First-principles data

Q: What does r2SCAN give for TaNb2N4 in P4/mmm?
A: The volume is 11 Å³ per atom.

Task: estimate the r2SCAN result for a (101) slab of Al4Ge3Os8Si6 in C2/c (remark: may be polar).
Answer: surface energy 2.3 J/m²

Task: estimate the r2SCAN result for aluminium phosphide (AlP) in Pbam.
Answer: formation energy -0.7 eV per atom
In the lab, AlP (F-43m) shows a formation enthalpy of -166.5 kJ/mol, or -0.8628 eV/atom (single crystal, 298 K).

Task: estimate the r2SCAN result for skutterudite iridium triarsenide.
Answer: magnetic moment 0.0 μB per atom

Task: estimate the r2SCAN result for CaMn2Si2 in I4/mmm.
Answer: density 3.89 g/cm³, energy above competing phases -25 meV/atom, cohesive energy 4.07 eV/atom and states at Fermi level 0.33 per eV per atom

Q: What does r2SCAN give for a (201) slab of C3Nb2V2 in C2/m?
A: The work function is 3.7 eV.

Task: estimate the r2SCAN result for ScMo2C3 in P63/mmc.
Answer: density 6.99 g/cm³, energy above competing phases 8 meV/atom, cohesive energy 6.71 eV/atom and states at Fermi level 0.40 per eV per atom

Q: What does r2SCAN give for CaPt2O4 in P42/mmc?
A: The density is 8.89 g/cm³, the energy above competing phases is 119 meV/atom, the cohesive energy is 4.87 eV/atom and the states at Fermi level is 0.64 per eV per atom.